Computed values

La$_6$BiSe$_5$ (C2/m) by DFT-HSE06 (remark: doubtful: it includes the strain energy of another functional's geometry) → ΔE$_f$ -2.04 eV/atom